| compound | space group | functional | remark | excess enthalpy over a mechanical mixture of Cm Pt<sub>3</sub>TeS<sub>5</sub> and Cm Pt<sub>3</sub>TeSe<sub>5</sub> [meV atom⁻¹] |
|---|---|---|---|---|
| Pt3TeSe2S3 | Cm | HSE06+D3(BJ) | doubtful: it includes the strain energy of another functional's geometry | -2.554 |